compound  symmetry  case  theory  remark  result
Ga-Zn-O in the amorphous phase (Ga:Zn at. ratio 1:5)  -  O atom (neighbours Ga at 1.86 Å (which has 4 O), Zn at 1.95 Å (3 O), Zn at 2.00 Å (4 O), Zn at 2.02 Å (4 O); 3.37 Å from the defect) at an O vacancy (charge +1; the missing O was bonded to 4 Zn; nearest metals Zn at 1.8 Å, Zn at 1.9 Å, Zn at 2.4 Å, Zn at 3.0 Å and Zn at 3.1 Å)  r2SCAN  a learned potential made the glass; this form is never the stable one in HSE06  net s spin on the atom (in its PAW sphere) 0.004 electrons; net p spin on the atom (in its PAW sphere) 0.036 electrons
Ti-doped Pbcn HfO2 (6.25 cat.% Ti)  -  zero external stress, random alloy modelled by one Hf30Ti2O64 SQS  r2SCAN  not checked against measurements  energy relative to the polar Pca21 phase 1.2 meV per formula unit
GaInO4Zn  P2/m  Re incorporated on the Ga sublattice, cations ordered, energetically most favourable configuration at each charge  HSE06  not checked against measurements  relaxation volume (charge +4, Fermi level at the valence band top) 24.0 Å³; relaxation volume (charge +4, Fermi level at the conduction band bottom) 38.7 Å³; slope of the formation energy with tensile biaxial strain in the (001) plane (charge +4, Fermi level at the valence band top) 78 meV/%; slope of the formation energy with tensile strain under uniaxial stress along [100] (charge +4, Fermi level at the valence band top) -19 meV/%
interstitial O in non-crystalline Ga-Zn oxide of metal ratio Ga:Zn = 2:1  -  peroxide dumbbell when relaxed at charge 0, O–Ga 1.90 Å and O–Zn 2.15/2.31 Å at one end, O–Zn 2.01/2.04 Å at the other, εF at CBM, vs. ½O2  DD-PBE0  a learned potential made the glass; not checked against measurements, and a related check on crystals missed; a single hole may be bound too weakly; one site in one model  formation energy (charge -1) -1.03 eV